Task: estimate the r2SCAN meta-GGA result for Ag2Au6Ca3Sr (F222).
Answer: density 9.443 g/cm³, mean distance to the nearest neighbour 2.874 Å, lattice constant a 7.360 Å, lattice constant b 9.470 Å, lattice constant c 16.20 Å and mean distance from Sr to its 12 nearest neighbours 3.317 Å

Experiment gives IrNb (L1_0, P4/mmm) a density of 15.2 g/cm³.
Q: What does r2SCAN meta-GGA give for IrNb (Pnma)?
A: The density is 14.63 g/cm³, the mean distance to the nearest neighbour is 2.673 Å, the lattice constant a is 5.191 Å, the lattice constant b is 4.487 Å, the lattice constant c is 5.558 Å and the mean distance from Ir to its 11 nearest neighbours is 2.801 Å.

In experiments on PuGa2 (AlB2 type, P6/mmm), the density is 9.77 g/cm³ (X-ray).
Task: estimate the DFT (PBEsol) result for PuGa2 (Fd-3m).
Answer: density 11.47 g/cm³, mean distance to the nearest neighbour 2.853 Å, lattice constant a 7.630 Å and mean distance from Ga to its 6 nearest neighbours 2.698 Å

Q: What does r2SCAN meta-GGA give for TiPtNi3Si3 (Cmm2)?
A: The density is 8.338 g/cm³, the mean distance to the nearest neighbour is 2.445 Å, the lattice constant a is 5.337 Å, the lattice constant b is 7.389 Å, the lattice constant c is 5.084 Å and the mean distance from Ni to its 12 nearest neighbours is 2.615 Å.

As measured, AgSbS2 (miargyrite, C2/c) has a density of 5.2 g/cm³.
Task: estimate the HSE06 hybrid DFT result for AgSbS2 (Pnma).
Answer: density 5.090 g/cm³, mean distance to the nearest neighbour 2.489 Å, lattice constant a 6.294 Å, lattice constant b 3.883 Å, lattice constant c 15.68 Å and mean distance from Ag to its 4 nearest neighbours 2.586 Å

Task: estimate the r2SCAN meta-GGA result for ZrHfSn2S6 (Pmc21).
Answer: density 4.694 g/cm³, mean distance to the nearest neighbour 2.555 Å, lattice constant a 3.721 Å, lattice constant b 14.12 Å, lattice constant c 9.421 Å and mean distance from Zr to its 6 nearest neighbours 2.574 Å

Q: What does r2SCAN meta-GGA give for Sc8Se5S (Immm)?
A: The density is 4.327 g/cm³, the mean distance to the nearest neighbour is 2.620 Å, the lattice constant a is 7.498 Å, the lattice constant b is 7.584 Å, the lattice constant c is 10.62 Å and the mean distance from S to its 6 nearest neighbours is 2.571 Å.

Q: What does r2SCAN meta-GGA give for Ti2Zr3O5 (C2/m)?
A: The density is 5.918 g/cm³, the mean distance to the nearest neighbour is 2.156 Å, the lattice constant a is 9.872 Å, the lattice constant b is 4.364 Å, the lattice constant c is 6.157 Å and the β of the conventional cell is 108.0 °.

Task: estimate the DFT (PBEsol) result for WCr3Mn2B8 (C2).
Answer: density 7.814 g/cm³, mean distance to the nearest neighbour 1.918 Å, lattice constant a 4.169 Å, lattice constant b 13.11 Å, lattice constant c 4.170 Å and β of the conventional cell 90.07 °

Q: What does r2SCAN meta-GGA give for Al7NiCo4Pt2 (Pm)?
A: The density is 8.380 g/cm³, the mean distance to the nearest neighbour is 2.481 Å, the lattice constant a is 6.486 Å, the lattice constant b is 2.954 Å, the lattice constant c is 9.121 Å and the β of the conventional cell is 97.88 °.

Task: estimate the DFT (PBEsol) result for Ni6PtCu3Co4 (P1).
Answer: density 10.53 g/cm³, mean distance to the nearest neighbour 2.438 Å, lattice constant a 4.316 Å, lattice constant b 6.582 Å, lattice constant c 6.596 Å and mean distance from Pt to its 12 nearest neighbours 2.524 Å

Q: What does r2SCAN meta-GGA give for Nb2Ir6AlSi3 (I4mm)?
A: The density is 14.32 g/cm³, the mean distance to the nearest neighbour is 2.554 Å, the lattice constant a is 4.061 Å, the lattice constant c is 20.39 Å, the mean distance from Al to its 8 nearest neighbours is 2.554 Å and the mean distance from Si to its 8 nearest neighbours is 2.528 Å.